crystal, symmetry, case, functional, remark, result, experiment
Ba6Ni5O15, R32, -, HSE06, -, calculated width of the largest electronic gap close to E_F 2.415 eV; calculated E_gap (HOMO-LUMO) 2.415 eV; max. atomic spin moment m_s 1.699 Bohr magnetons, -
Mo2Ru3Co3, P-6m2, "Nb substituting for Mo (site 2 of 2), 1 in 6", OFR2, doubtful: it includes the strain energy of another functional's geometry, substitution energy -0.31 eV, -
barium palladium germanide (Ba₃Pd₂Ge₄), C2/m, "(110) face, 4.0 Å thin film", HSE06, -, CBM depth below vacuum 2.43 eV, -
orthorhombic FeSi₂, -, -, AM05, -, calculated width of the largest electronic gap close to E_F 0.697 eV; calculated E_gap (HOMO-LUMO) 0.697 eV, "band gap = 0.85 eV (β, direct, approximate)"
vanadium tantalum oxide (VTaO₄), P2/c, "neutral missing oxygen atom (Va_O) (next to 1 Ta and 2 V), 24 atoms per supercell", TPSSh, -, calculated E_gap (HOMO-LUMO) 0.867 eV; net spin magnetic moment per cell 8 Bohr magnetons; max. atomic spin moment m_s 1.852 Bohr magnetons, -
orthorhombic ZrPbO₃, -, -, LDA, doubtful: it includes the strain energy of another functional's geometry, ΔH_f -2.74 eV atom⁻¹, -
TaRhCoZn intermetallic, F4̄3m, "(110) face, 6.4 Å thin film", r2SCAN, -, electronic density of states near the Fermi level (within about 0.2 eV) 0.607 states/eV per atom; spin polarization near the Fermi level -2.28 %; max. atomic spin moment m_s 1.236 Bohr magnetons, -
Sr₃Cu₂Sn₄ intermetallic, C2/m, "(110) face, 8.5 Å thin film", PBEsol, -, work function φ 3.53 eV, -
Nb3WV2C6, Pm, "neutral Nb vacancy (site 2 of 3), 24-atom cell, from the pure elements", PET-OMAD-S (machine-learned potential), -, defect formation energy 4.22 eV, -
Pb₂Mg₂Se₃Te (010) surface, P1, 10.4 Å thin film, PBEsol, doubtful: the cell's symmetry or starting geometry may have kept it from a lower structure, CBM depth below vacuum 3.92 eV, -
silver cadmium gallium selenide (AgCd₂GaSe₄), I4̄2m, "germanium substitutional on gallium (Ge_Ga), site fraction 1/5", HSE06, doubtful: it includes the strain energy of another functional's geometry, substitution energy 1.90 eV, -
SrB2C2, I4/mcm, -, GAM, doubtful, directionally averaged hole effective mass (harmonic mean) 0.539 m0, -
calcium vanadium germanide (CaVGe₃), P6₃/mmc, "(101̄0) face, 10.6 Å thin film", r2SCAN, -, mean nearest-neighbour (NN) spacing 2.625 Å; slab thickness d between the centres of the outermost atoms 9.589 Å; smallest interatomic separation 2.517 Å, -
Ta₂Mo₅ intermetallic, R3̄m, "(101̄1) face, 11.4 Å thin film", HSE12s, -, calculated band-gap energy 0.00 eV, -
Zr₂HfS₃Se₃, -, 2D form, HSE06, doubtful, CBM depth below vacuum 4.83 eV, -
rubidium silver bromide (Rb₂AgBr₃), Pnma, "mercury substitutional on silver (Hg_Ag), site fraction 1/8", r2SCAN, -, cell parameter a 9.628 Å; lattice constant b 4.726 Å; c-axis lattice parameter 18.78 Å; ⟨d⟩ from the doped site to its 4 NNs 2.923 Å; per-atom volume change ΔV/V_0 1.097 %, -
TiCu₇Al₅ intermetallic, C2, "neutral missing aluminum atom (V_Al) (next to 6 Al, 7 Cu and 1 Ti), 26 atoms per supercell", r2SCAN, -, average outward displacement of the defect's nearest neighbors 0.002 Å; largest displacement of a host atom 0.188 Å, -
zirconium nickel phosphide (Zr₂NiP₂), P6₃/mmc, "(112̄0) face, 7.5 Å thin film", PBEsol, -, work function φ 3.99 eV, -
FeCoNi6, Fm-3m, -, r2SCAN+rVV10, -, volume per atom 10.6 A^3/atom, -
wurtz-stannite HgCu₂SiS₄, -, "platinum substitutional on mercury (Pt_Hg), site fraction 1/4", optB86b-vdW, -, calculated width of the largest electronic gap close to E_F 0.370 eV; calculated E_gap (HOMO-LUMO) 0.000 eV, -
tantalum vanadium carbide (Ta₇VC₈), P1̄, "neutral missing tantalum atom (Va_Ta) (site 4 of 4), vs. pure elements, 32 atoms/cell", HSE06, doubtful: it includes the strain energy of another functional's geometry, defect formation energy 4.96 eV, -
Ni₃AlZn₂Ga intermetallic, C2/m, -, BLYP, doubtful: it includes the strain energy of another functional's geometry, ΔH_f -0.30 eV atom⁻¹, -
anatase TiO₂, -, "zinc substitutional on titanium (Zn_Ti), site fraction 1/10", PBEsol, -, substitution energy 9.26 eV, -
Pd₅AgSn₃ intermetallic, P6₃/mcm, "neutral missing tin atom (V_Sn), 36 atoms per supercell", PBEsol, -, electronic density of states near the Fermi level (within about 0.4 eV) 0.429 states/eV per atom, -